First-principles data

HNMe2 adsorbed on amorphous SiO2 with 4.1 F per nm², coverage 0.69 per nm², intact / ωB97M-V//r2SCAN+rVV10 (remark: not checked against measurements; one small patch, and a learned potential made the glass; the surface is metastable, as it has a lower form) / adsorption energy, negative when adsorption is favourable -0.78 eV